We ran PBE on LaFe10Ga3 (space group Fmm2, orthorhombic) and found that its maximum spin magnetic moment on a single atom is 2.410 μ_B. We ran PBE+U on V2Se2O11 (space group C2/c, monoclinic) and found that its maximum spin magnetic moment on a single atom is 0.000 μ_B. We ran PBE0 on KMnH3 (space group Pm-3m, cubic) (lattice fixed to that of RbMnH3) and found that its maximum spin magnetic moment on a single atom is 4.392 μ_B. We ran r2SCAN on TlNiVO4 (space group Pnma) and found that its maximum spin magnetic moment on a single atom is 1.610 μ_B. When BeCuO2 (space group I-42d) is calculated with PBEsol, the maximum spin magnetic moment on a single atom is 0.592 μ_B. When YNiGa3 (space group Pnma) is calculated with PBE, the maximum spin magnetic moment on a single atom is 0.000 μ_B. When NaFeO2 (space group C2/m) (+2.4% biaxial strain in the (100) plane, other dimensions held) is calculated with AM05, the maximum spin magnetic moment on a single atom is 3.824 μ_B. In experiments on unstrained NaFeO2 (β, Pna21), the ordered moment is 4.2 μB (for Fe, 290 K). When Mn2SSe (space group P3m1, trigonal) (ε_biax = +1.6% in the (10-10) plane, all other strains zero) is calculated with PBE (remark: not the ground state), the maximum spin magnetic moment on a single atom is 4.750 μ_B, the strain energy is 4.106 meV atom⁻¹ and the mean in-plane stress σ_∥ (positive = tensile) is 1.770 GPa. We ran SCAN on NiCoIn (space group P63/mmc) (at 16 GPa) (remark: doubtful) and found that its maximum spin magnetic moment on a single atom is 1.385 μ_B. When K2Ag3FeO4 (space group Ibam, orthorhombic) is calculated with r2SCAN, the maximum spin magnetic moment on a single atom is 3.890 μ_B. We ran PBE+U on EuHgCl4 (space group I41/a, tetragonal) and found that its maximum spin magnetic moment on a single atom is 6.730 μ_B. When BiMnS3 (space group C2/m, monoclinic) is calculated with optB88-vdW, the maximum spin magnetic moment on a single atom is 2.795 μ_B.